Calculated properties

compound; symmetry; case; functional; remark; result
ordered In0.6Ga0.4N; Imm2, #44; neutral N monovacancy (VN) (site 1 of 3), pure-element reservoirs, 30-atom supercell; vdW-DF2; doubtful: it includes the strain energy of another functional's geometry; formation energy 2.00 eV
PtZr2Ge (010) surface; P21/m, #11; 7.8 Å slab; r2SCAN+SOC; -; calculated band gap 0.00 eV
Pd6ScY3Mg2; I4mm, #107; -; r2SCAN meta-GGA; -; heat of formation -0.83 eV per atom
CsRb2Ag3Bi2; R-3m; neutral H interstitial, 32-atom cell; rVV10; -; "calculated largest gap near EF 0.359 eV; calculated energy gap between occupied and unoccupied states 0.000 eV"
Ni2CoMo; I4/mmm, #139; neutral H interstitial (H_i), pure-element reservoirs, 36-atom supercell; MACE-MPA-0 (machine-learned potential); -; formation energy 0.00 eV
Zn-kapellasite (H6Cu3ZnO6Cl2); -; neutral O monovacancy (VO), pure-element reservoirs, 36-atom supercell; GGA-PBEsol; -; formation energy 2.76 eV
SnCdCu2SSe3; Cm, #8; Cl-on-Se substitution (ClSe) (site 2 of 2), site fraction 1/12; HISS; -; "calculated energy gap between occupied and unoccupied states 0.707 eV; net spin magnetic moment per cell 1 μB; maximum atom-resolved spin moment 0.183 μB"
PbB2O3F2; P31m; -; r2SCAN+rVV10; -; electron effective mass 0.96 mₑ